DFT results

Calculations on the gas-phase reaction Ru(Me-amd)3 → Ru(Me-amd)2 + Me-amd (Me-amd: N,N'-dimethylacetamidinato) with a collision-limit estimate on ωB97M(2)//PBE0-D3(BJ) (remark: not checked against measurements) yield an upper-bound log10 k(p→∞) at 200 °C, with k in s⁻¹ of -11.8, an upper-bound log10 k(p→∞) at 300 °C, with k in s⁻¹ of -6.1 and an upper-bound log10 k(p→∞) at 400 °C, with k in s⁻¹ of -2.0.
With a collision-limit estimate on PBE0-D3(BJ), we obtain for the gas-phase reaction [LaF3]2 → 2 LaF3 (remark: not checked against measurements) an upper-bound log10 k(p→∞) at 200 °C, with k in s⁻¹ of -3.9, an upper-bound log10 k(p→∞) at 300 °C, with k in s⁻¹ of 0.1 and an upper-bound log10 k(p→∞) at 400 °C, with k in s⁻¹ of 2.8.
Calculations on the gas-phase reaction AlMeF2 → AlMeF + F with a collision-limit estimate on PBE0-D3(BJ) (remark: not checked against measurements) yield an upper-bound log10 k(p→∞) at 200 °C, with k in s⁻¹ of -52.3, an upper-bound log10 k(p→∞) at 300 °C, with k in s⁻¹ of -40.1 and an upper-bound log10 k(p→∞) at 400 °C, with k in s⁻¹ of -31.6.
Calculations on the gas-phase reaction GeMeF3 → GeMeF2 + F with a collision-limit estimate on r2SCAN-D4//PBE0-D3(BJ) (remark: not checked against measurements) yield an upper-bound log10 k(p→∞) at 200 °C, with k in s⁻¹ of -40.5, an upper-bound log10 k(p→∞) at 300 °C, with k in s⁻¹ of -30.3 and an upper-bound log10 k(p→∞) at 400 °C, with k in s⁻¹ of -23.1.
With a collision-limit estimate on CCSD(T)//PBE0-D3(BJ), we obtain for the gas-phase reaction [In(NHMe)3]2 → 2 In(NHMe)3 (remark: not checked against measurements) an upper-bound log10 k(p→∞) at 200 °C, with k in s⁻¹ of -2.3, an upper-bound log10 k(p→∞) at 300 °C, with k in s⁻¹ of 1.7 and an upper-bound log10 k(p→∞) at 400 °C, with k in s⁻¹ of 4.4.
Calculations on the gas-phase reaction Co(MeCp)2 → Co(MeCp) + MeCp with a collision-limit estimate on PBE0-D3(BJ) (remark: not checked against measurements; a ground state's spin is unsure) yield an upper-bound log10 k(p→∞) at 200 °C, with k in s⁻¹ of -17.4, an upper-bound log10 k(p→∞) at 300 °C, with k in s⁻¹ of -10.8 and an upper-bound log10 k(p→∞) at 400 °C, with k in s⁻¹ of -6.1.
Calculations on the gas-phase reaction HfCp2(NMe2)2 → HfCp2(NMe2) + NMe2 with a collision-limit estimate on r2SCAN-D4//PBE0-D3(BJ) (remark: not checked against measurements) yield an upper-bound log10 k(p→∞) at 200 °C, with k in s⁻¹ of -11.3, an upper-bound log10 k(p→∞) at 300 °C, with k in s⁻¹ of -5.8 and an upper-bound log10 k(p→∞) at 400 °C, with k in s⁻¹ of -2.0.
With a collision-limit estimate on ωB97M-V//PBE0-D3(BJ), we obtain for the gas-phase reaction Hf(CH2tBu)(NMe2)3 → Hf(NMe2)3 + CH2tBu (remark: not checked against measurements) an upper-bound log10 k(p→∞) at 200 °C, with k in s⁻¹ of -15.8, an upper-bound log10 k(p→∞) at 300 °C, with k in s⁻¹ of -9.5 and an upper-bound log10 k(p→∞) at 400 °C, with k in s⁻¹ of -5.0.
With a collision-limit estimate on CCSD(T)//PBE0-D3(BJ), we obtain for the gas-phase reaction SnBr4 → SnBr3 + Br (remark: not checked against measurements) an upper-bound log10 k(p→∞) at 200 °C, with k in s⁻¹ of -14.3, an upper-bound log10 k(p→∞) at 300 °C, with k in s⁻¹ of -8.7 and an upper-bound log10 k(p→∞) at 400 °C, with k in s⁻¹ of -4.7.
With a collision-limit estimate on r2SCAN-D4//PBE0-D3(BJ), we obtain for the gas-phase reaction Mg(iPr)Cl → MgCl + iPr (remark: not checked against measurements) an upper-bound log10 k(p→∞) at 200 °C, with k in s⁻¹ of -1.6, an upper-bound log10 k(p→∞) at 300 °C, with k in s⁻¹ of 1.9 and an upper-bound log10 k(p→∞) at 400 °C, with k in s⁻¹ of 4.3.
With a collision-limit estimate on CCSD(T)//PBE0-D3(BJ), we obtain for the gas-phase reaction MnCp(CO)2(SMe2) → MnCp(CO)(SMe2) + CO (remark: not checked against measurements) an upper-bound log10 k(p→∞) at 200 °C, with k in s⁻¹ of -2.0, an upper-bound log10 k(p→∞) at 300 °C, with k in s⁻¹ of 1.8 and an upper-bound log10 k(p→∞) at 400 °C, with k in s⁻¹ of 4.4.
With a collision-limit estimate on ωB97M-V//PBE0-D3(BJ), we obtain for the gas-phase reaction InH2(OEt) → InH2 + OEt (remark: not checked against measurements) an upper-bound log10 k(p→∞) at 200 °C, with k in s⁻¹ of -17.4, an upper-bound log10 k(p→∞) at 300 °C, with k in s⁻¹ of -11.1 and an upper-bound log10 k(p→∞) at 400 °C, with k in s⁻¹ of -6.8.
With a collision-limit estimate on ωB97M(2)//PBE0-D3(BJ), we obtain for the gas-phase reaction Ta(NEt)(NEtMe)3 → Ta(NEt)(NEtMe)2 + NEtMe (remark: not checked against measurements) an upper-bound log10 k(p→∞) at 200 °C, with k in s⁻¹ of -21.8, an upper-bound log10 k(p→∞) at 300 °C, with k in s⁻¹ of -14.4 and an upper-bound log10 k(p→∞) at 400 °C, with k in s⁻¹ of -9.1.
With a collision-limit estimate on ωB97M(2)//PBE0-D3(BJ), we obtain for the gas-phase reaction TeH(NHtBu) → TeH + NHtBu (remark: not checked against measurements; spin-orbit coupling is treated only roughly) an upper-bound log10 k(p→∞) at 200 °C, with k in s⁻¹ of -4.1, an upper-bound log10 k(p→∞) at 300 °C, with k in s⁻¹ of -0.2 and an upper-bound log10 k(p→∞) at 400 °C, with k in s⁻¹ of 2.5.
With a collision-limit estimate on r2SCAN-D4//PBE0-D3(BJ), we obtain for the gas-phase reaction Hf(NH2)2(NMe2)2 → Hf(NH2)2(NMe2) + NMe2 (remark: not checked against measurements) an upper-bound log10 k(p→∞) at 200 °C, with k in s⁻¹ of -20.2, an upper-bound log10 k(p→∞) at 300 °C, with k in s⁻¹ of -13.3 and an upper-bound log10 k(p→∞) at 400 °C, with k in s⁻¹ of -8.5.
Calculations on the gas-phase reaction PH2(SiH3) → PH2 + SiH3 with a collision-limit estimate on CCSD(T)//PBE0-D3(BJ) (remark: not checked against measurements) yield an upper-bound log10 k(p→∞) at 200 °C, with k in s⁻¹ of -14.5, an upper-bound log10 k(p→∞) at 300 °C, with k in s⁻¹ of -8.9 and an upper-bound log10 k(p→∞) at 400 °C, with k in s⁻¹ of -5.0.